{"formula": "model structure 4 for the SiO2-on-Si(001) system", "case": "Si atom (bonded to 4 O at 1.60 to 1.63 Å; 7.9 Å into the amorphous SiO2 from the interface) in a stack", "xc": "r2SCAN ΔSCF on HSE06 geometries", "remark": "atoms' shifts narrowly missed their lab check; one small model of the interface; the frozen core made Si's shifts 12% too large in test molecules; includes this model's interface dipole", "core-level Si 2p binding-energy shift (relative to the mean line inside the Si) [eV]": 4.22}